DFT results

formula & case & functional & remark & reaction enthalpy at 298 K [kJ/mol] \\
\hline
gas-phase reaction SiH3N(C(CH3)(NCH3))(CH3) → HMe-amd + SiH2 & HMe-amd: N,N'-dimethylacetamidine & CCSD(T)//PBE0-D3(BJ) & not checked against measurements & 273.2 \\